## amorphous form of InGaZnO4, Ga atom (bonded to 5 O; 3.67 Å from the defect) at an O vacancy holding one H (charge -1; as H on metal; the missing O was bonded to 3 In and 1 Zn; nearest metals In at 2.1 Å, Zn at 2.3 Å, In at 2.5 Å, In at 2.8 Å and Ga at 3.0 Å)
LAK on r²SCAN geometries results
remark: such values missed their lab check; a learned potential made the glass; it may ionize in a larger cell; metals trap two of the electrons, and in HSE06 such forms are almost never as stable as charge +1; includes a lasting rearrangement of the glass
⁷¹Ga quadrupole coupling constant (C_Q): -24.6 MHz